When ordered SnSe1.5S0.5 (Pmn2_1) is calculated with DFT-r2SCAN, the r2SCAN-calculated gap in the absence of spin-orbit effects is 0.85 eV. We ran r²SCAN shifted to the HSE06 gap on InBi3O6 (R-3) and found that its static refractive index n(0) is 2.28, its ε_inf is 5.19, its 589 nm refractive index is 2.38, its static electronic birefringence is 0.072, its birefringence (λ = 589 nm) is 0.105 and its Abbe value is 15.